First-principles data

* amorphous In-Ga-Zn oxide (In:Ga:Zn = 1:1:2), O atom (bonded to 2 In and 2 Zn at 2.01 to 2.28 Å), defect-free, quenched sample 8: r2SCAN with semicore states (remark: such values missed their lab check; a learned potential made the glass) quadrupole coupling C_Q of ¹⁷O -4.41 MHz
* monoclinic HfO2, S-on-O substitution adjacent to a Zr-on-Hf substitution, charge -1, spin 1/2, on the O site with 3 Hf at a mean 2.08 Å, about C1 symmetry, nucleus: Zr with 6 O at 2.18 to 2.28 Å and 1 S at 2.40 Å, part of the defect and with the most spin: DD-PBE0 on HSE06 geometries (remark: not checked against measurements) quadrupole coupling eQVzz/h of ⁹¹Zr 26.7 MHz
* monolayer of MoS2, then modified (S replaced by 2 O: 8.6 per nm²), recoil ejection of MoO from the surface, kick along the outward normal to the group MoO as a whole with ligands that it shared with its neighbours, which has 3 Mo-S, 3 Mo-O and 1 O-Mo bonds to the surface and whose Mo lies 3.35 Å below the highest atom, 1.40 nm² cell at 0 K: r2SCAN mean length of its Mo-S bonds to the surface (before the kick) 2.51 Å, mean length of its Mo-O bonds to the surface (before the kick) 2.02 Å, length of its O-Mo bond to the surface (before the kick) 1.99 Å, Mo-O bond length within the group (before the kick) 1.89 Å, total Bader charge of the group (before the kick) 1.11 e, Bader charge of the kicked Mo (before the kick) 1.89 e
* ZrCl4 adsorbed on bare NiO(100), coverage 0.73 per nm², intact: HSE06-D3//r2SCAN+rVV10 (remark: not checked against measurements; no Hubbard U) adsorption energy (negative if bound) -2.94 eV
* second transition state in the aqueous cleavage of the B-O bond of B(OH)F-OSi(OH)3 (a cluster model of borosilicate glass) by HO2⁻ (keeping its O-O bond), 3 further explicit waters, etchant at 1 mol/L, associative path; at this point: B-O breaks: ωB97M-V/SMD//B3LYP-D4 B-O Wiberg bond order (bond to the leaving group) 0.14, intrinsic atomic orbital charge on the central B 1.01 e, intrinsic atomic orbital charge on the leaving O -1.03 e
* SiO2 on the polar faces of 4H-SiC (model 4), C atom (bonded to 1 C at 1.64 Å and 3 Si at 1.91 to 1.94 Å; 1.5 Å from the defect's centre; 1.3 Å into the 4H-SiC from the interface at the Si face (0001) of 4H-SiC) at a regular C-C bond with added NH (charge 0; 0.1 Å into the 4H-SiC from the interface at the Si face (0001) of 4H-SiC) in a stack: PBEsol ΔSCF on HSE06 geometries (remark: atoms' shifts narrowly missed their lab check; one small model of the interface; a bond of the stack has broken; the named bond stays whole, and another breaks) core-level C 1s binding-energy shift (relative to the mean line inside the 4H-SiC without the defect) 0.61 eV, initial-state part of the C 1s shift (relative to the mean line inside the 4H-SiC without the defect) 0.52 eV, final-state (screening) part of the C 1s shift (relative to the mean line inside the 4H-SiC without the defect) 0.09 eV
* GaF3(01-12), fivefold site, ligand transfer F* + SiCl2(CH3)2 → Cl* + SiFCl(CH3)2, which hands Cl to a top Ga atom (originally bonded to 5 F), 2.01 nm² cell: HSE06-D3(BJ)//r2SCAN+rVV10 (remark: not checked against measurements) energy of the most strongly bound state found (relative to the separated reactants) -1.94 eV
* rutile GeO2 [P42/mnm, #136], Si-on-Ge substitution adjacent to a H interstitial defect, charge +1, Cs symmetry, atom: the defect's H, with 1 O as neighbours: r2SCAN distance H···O (to the nearest acceptor that the O-H faces) 1.94 Å, distance O···O (to the nearest acceptor that the O-H faces) 2.92 Å, angle O-H···O (to the nearest acceptor that the O-H faces) 172 degrees